Simulation summary

| Compound | System | Theory | Remark | ²⁹Si isotropic hyperfine coupling constant [MHz] | Silicon-29 dipolar hyperfine coupling constant (A∥ − A_iso)/2 [MHz] |
|---|---|---|---|---|---|
| diamond cubic Si | interstitial Zr atom (Zrᵢ), charge +1, spin 3/2, about Td symmetry, nucleus: Si with 4 Si at 2.35 to 2.36 Å, 5.96 Å from the atom with the most spin, mean of 12 alike | DD-PBE0 on HSE06 geometries | the isotropic part lacks core polarization | -3.92 | -0.28 |